DFT results

[r²SCAN+U] Fe11Cr(CO3)12 in No. 2: theoretical band gap = 1.73 eV
[DFT (r2SCAN)] Li2TiTeO6 in Pnn2, neutral O vacancy: change of the net moment by a vacancy = 0.00 μB